- magnesium- and silicon-codoped wurtzite AlN, with 8.33% and 8.33% of cation sites occupied, respectively, (0001) film, +1% biaxial strain, one Al40Mg4Si4N48 SQS: r2SCAN+rVV10 average Born dynamical charge of Al transverse to the c axis 2.54 e, average Born effective charge of Al, ∥ c 2.70 e, average Born dynamical charge of Mg transverse to the c axis 1.81 e, average Born effective charge of Mg, ∥ c 1.96 e, average Born dynamical charge of Si transverse to the c axis 3.09 e, average Born effective charge of Si, ∥ c 3.23 e
- gas-phase EI fragmentation pathway HOF + e⁻ → OF + H⁺ + 2e⁻: CCSD(T)//ωB97X-D3(BJ) (remark: not checked against measurements) minimum energy thermochemically required for the reaction at 0 K 17.82 eV
- a-In–Ga–Zn–O with cation ratio In:Ga:Zn = 1:3:6, O atom (of those within 4 Å) whose 1s level changes most at interstitial H (charge -1): HSE06 on r2SCAN geometries (remark: such values missed their lab check; a learned potential made the glass; some sites include a lasting rearrangement of the glass; most sites probably have a lower form) ¹⁷O NMR quadrupolar coupling magnitude abs(C_Q), averaged over 16 sites 4.01 MHz, smallest absolute ¹⁷O NQCC (C_Q) of 16 oxygen sites 2.31 MHz, highest absolute value of C_Q(¹⁷O) across 16 sites 5.59 MHz, site-to-site variation in the absolute ¹⁷O quadrupole coupling constant C_Q (1σ, 16 sites) 1.07 MHz, mean absolute ¹⁷O NQCC (C_Q) for the 3 sites with a first coordination shell of 2 Ga and 1 Zn 4.93 MHz, mean absolute ¹⁷O NQCC (C_Q) for the 5 sites with a first coordination shell of 1 Ga and 2 Zn 4.10 MHz
- reaction TiBr4(g) + 3 Al(CH3)3(g) → Al3Ti(s) + 5/2 C2H6(g) + 4 CH3Br(g): ωB97M-V with measured sublimation enthalpies and rev-vdW-DF2's formation energy of the solid (remark: this method missed its lab check) ΔH_r at 298 K 1.98 eV
- reaction Co(Me-amd)2* → Co(Me-amd)* + Me-amd* on Si-terminated CoSi2(111), Me-amd: N,N'-dimethylacetamidinate: harmonic transition-state theory on RPBE//rev-vdW-DF2 (remark: no saddle, as the path falls straight to the products) log10(k_f/s⁻¹) at 200 °C 11.0, log10(k_f/s⁻¹) at 300 °C 11.2, log10(k_f/s⁻¹) at 400 °C 11.3, log10 of the reverse reaction rate per site in s⁻¹ at unit coverages and 300 °C -1.0, log10 γ at 300 °C, γ = reaction probability per gas-surface collision 0.0
- pristine C54-TiSi2(001), reaction MoO2Cl2 → MoO2Cl* + Cl* at a full inhibitor layer of butanal (bound by butanal → C4H7O* + H*; 3.8 per nm²), less one molecule per cell,, supercell area of 1.57 nm²: optB88-vdW//r2SCAN+rVV10 (remark: not checked against measurements; other bonds change too; the inhibitors move aside, over an unknown barrier; the slab has a lower form) reaction energy from the separated reactants to the adsorbed products -3.79 eV
- 3C-carborundum (No. 216), Be at the C position, charge state +4, Be relaxed off-center, resembling an interstitial–vacancy pair: r²SCAN Be–Si distance (7th nearest Si among the neighbors of Be and of its original site) 4.03 Å, Be–Si stretching force constant for the 7th nearest Si among the neighbors of Be and of its initial site 1.1 eV/Å²
- α-cristobalite SiO2(101) surface with 4.9 Cl atoms per nm²: HSE06 ΔSCF on r2SCAN+rVV10 geometries (remark: its lab check passed, but had no case like this) binding energy E_b of the 2p3/2 level of interior silicon approximately 5 Å deep (with respect to the vacuum level, aligned to one measured peak) 109.07 eV, binding energy E_b of the 1s level of interior oxygen approximately 5 Å deep (with respect to the vacuum level, aligned to one measured peak) 538.41 eV
- nickel monosilicide (NiSi) (No. 62), isolated 3.07 nm thick (100) slab, 48 atomic layers thick, terminated on each side by Si 0.87 Å above the next Ni plane before relaxation, current in the [001] direction at 300 K: RPBE on rescaled r2SCAN geometries (remark: not checked against measurements) ballistic conductance divided by width (G_b/W) 15.9 G₀/nm, specific ballistic conductance G_b/A 0.395 ×10¹⁵ S/m², per-area ballistic conductance ratio (G/A)/(G/A)_bulk 0.806, electrical conductivity normalized to the bulk value for the same constant relaxation time 0.575
- iridium (Ir) (No. 225), Br in an interstitial position, p(HBr) = p(H2) = 1 bar, assuming no compound formation: r2SCAN+rVV10 on rescaled r2SCAN geometries (remark: not checked against measurements; the small cell strains the interstitial, raising its energy) log₁₀ solubility of Br (Br/host atomic ratio) at 100 °C -162.3, log₁₀ solubility of Br (Br/host atomic ratio) at 400 °C -92.5, log₁₀ solubility of Br (Br/host atomic ratio) at 800 °C -60.1
- elementary step C2H6_ad → 2 CH3_ad on Al-terminated RuAl(100): r2SCAN+rVV10//rev-vdW-DF2 (remark: the same calculation in rev-vdW-DF2 missed its lab check) energy barrier for the surface reaction from the adsorbed initial state 2.54 eV, E_TS − E(gas-phase reactant) 2.32 eV
- the gas-phase ligand exchange Ga(CH3)3 + AlH(CH3)2 → GaH(CH3)2 + Al(CH3)3: ωB97X-D3(BJ) Ga-H bond length in the first product (bond formed by the reaction) 1.58 Å, Mayer bond order of the new Ga-H bond in the first product 0.94, partial atomic charge (Hirshfeld) on Ga in product 1 0.47 e, newly formed Al–C bond distance in product 2 1.96 Å, Al–C Mayer bond order in the second product (new bond) 1.05, partial atomic charge of aluminum in the second product (Hirshfeld method) 0.59 e
- isolated neutral Sr–Sn atom pair, head-on impact, CM-frame energies, lowest electronic state obtained: scalar-relativistic MP2 (remark: not checked against measurements) turning-point distance for a collision energy of 1000 eV 0.693 Å, turning-point distance for a collision energy of 3000 eV 0.4865 Å
- (2×1)-reconstructed Si(100) surface with one Si–OH and one Si–H per dimer, all Si–OH on the same side of the row, Cl atom (bonded to Ta; one of 5 alike) of intact adsorbed TaCl5, θ = 0.85 nm⁻²: r2SCAN ΔSCF on r2SCAN+rVV10 geometries (remark: not checked against measurements) Cl 2p3/2 XPS peak shift on the binding-energy scale (zero at Cl bonded to Ta in gas-phase TaCl5, with its heavy neighbor 2.27 Å away) -2.81 eV, initial-state part of the Cl 2p3/2 shift (relative to Cl bonded to Ta in gaseous TaCl5, 2.27 Å from its heavy neighbour) -1.30 eV, final-state (screening) part of the Cl 2p3/2 shift (relative to Cl bonded to Ta in gaseous TaCl5, 2.27 Å from its heavy neighbour) -1.51 eV
- gas-phase reaction InMe2(O2CH) → InHMe2 + CO2: ωB97M-V//PBE0-D3(BJ) (remark: not checked against measurements) reaction enthalpy ΔH_r at T = 298 K 113.6 kJ/mol, reaction free energy at 298 K and 1 bar 70 kJ/mol, reaction free energy at 500 K and 1 bar 39 kJ/mol, reaction free energy at 700 K and 1 bar 9 kJ/mol
- bare Ru(0001), reaction Ru(chd)(CO)3 → C9H7O3Ru* + H* (by C-H scission; Ru(chd)(CO)3 = tricarbonyl(1,3-cyclohexadiene)ruthenium) at a full inhibitor layer of acetylacetone (enol) (bound by Hacac → C5H7O2* + ½ H2; 2.5 per nm²), less one molecule per cell,, 1.57 nm² cell: r2SCAN+rVV10 Bader charge of the reacting Ru atom at the transition state 0.07 e, Bader charge of the reacting C atom at the transition state -0.31 e, Bader charge of the reacting H atom at the transition state -0.06 e
- a free-standing (-111) film of 4 cation layers cut from monoclinic (P21/c) ZrO2, bare: HSE06 on r2SCAN+rVV10 geometries (remark: this method missed its lab check; the k-mesh can miss a band edge) IP (bulk VBM, average of both sides) 7.85 eV
- clean Ag(100) surface after uptake of 18.1 Br atoms/nm², reaction HBr(g) → Br(surface) + 1/2 H2(g), cell area 1.33 nm²: RPBE//r2SCAN+rVV10 (remark: r2SCAN+rVV10 missed its lab check; a rebuilt layer, which a real surface needn't reach) mean reaction energy between zero coverage and this coverage -0.36 eV
- a-In–Ga–Zn–O with cation ratio In:Ga:Zn = 4:1:1, In atom (neighbours O at 2.05, 2.06, 2.13, 2.24 and 2.55 Å; nearest metal In at 3.40 Å; 2.56 Å from the defect) at interstitial H (charge 0; as H on metal; nearest metals In at 2.2 Å, In at 2.6 Å, Ga at 2.6 Å, In at 2.7 Å and In at 3.0 Å): r²SCAN (remark: a learned potential made the glass; the structure isn't a minimum in HSE06; this method's Ga and In couplings were 30 to 70% too small in two measured radicals; the isotropic part lacks core polarization; this form is never the stable one in HSE06) ¹¹⁵In isotropic hyperfine coupling constant -93.9 MHz, smallest-magnitude principal value of the ¹¹⁵In hyperfine tensor -90.7 MHz, middle eigenvalue of the In-115 hyperfine matrix (ordered by magnitude) -95.2 MHz, ¹¹⁵In A-tensor principal value (largest by absolute value) -95.6 MHz
- Al–H bond cleavage in AlH(N(CH3)2)* to form Al(N(CH3)2)* and H* on Mo(110): r2SCAN+rVV10//rev-vdW-DF2 (remark: this method puts whole depositions too far uphill; a bond is so stretched that an adsorbate may be little more than its pieces) ΔE_rxn (species adsorbed separately) -0.27 eV
- an SnS-type monolayer of GeSe, at +1% biaxial strain, relaxed from a polar start: r2SCAN+rVV10 (remark: not checked against measurements) shortest germanium–selenium distance for 5-coordinate germanium 2.52 Å, longest Ge–Se bond length (5-fold coordinated Ge) 3.50 Å
- sinoite (disilicon dinitride oxide), nitrogen–silicon divacancy, charge +1, spin 1, about C1 symmetry, nucleus: Si with 1 O at 1.62 Å and 3 N at 1.72 to 1.74 Å, 1.72 Å from the atom with the most spin, mean of 2 alike: PBEsol on HSE06 geometries net unpaired spin inside the atomic Voronoi polyhedron 0.004 electrons
- ditungsten nitride (W2N) (No. 141), vacancies created by randomly removing W atoms, concentration 5% on the tungsten sublattice, 3.1 per 100 sites overall: GGA-PBEsol D_calc 17.2 g/cm3, volume dilatation referred to a perfect lattice of as many sites (uncertain by no less than 0.5 percentage points) -0.9 %
- amorphous In-Ga-Zn oxide (In:Ga:Zn = 1:1:2), In atom (bonded to 6 O; 3.78 Å from the defect) at interstitial H (charge +1; as a hydroxyl; nearest metals Zn at 2.3 Å, In at 2.6 Å, In at 2.8 Å, Ga at 2.8 Å and Zn at 3.3 Å): HSE06 on r2SCAN geometries (remark: such values missed their lab check, which had only other elements; a learned potential made the glass) ¹¹⁵In quadrupolar coupling constant C_Q 220 MHz